Computed values

According to PBE0, ordered Sc0.625Al0.375N in P3m1 has a calculated band gap of 3.3 eV. According to PBEsol, α-Ga2O3 (-1% biaxial strain parallel to (0001)) has a calculated band gap of 2.8 eV. In experiments on unstrained Ga2O3 (α, corundum, R-3c), the band gap is 5.1 eV. According to HSE06@PBE, wurtz-stannite Li2CdSnS4 (+3% equibiaxial strain in (010), other strain components zero) has a calculated band gap of 2.8 eV. As measured, unstrained Li2CdSnS4 (orthorhombic, Pmn21) has a band gap of 3.26 eV. At the HSE06 level, 18R-ZnS in R3m (R3m (form 1) before relaxation) shows a calculated band gap of 3.3 eV. In experiments on ZnS (phase not stated), the band gap is 3.6 eV (bulk).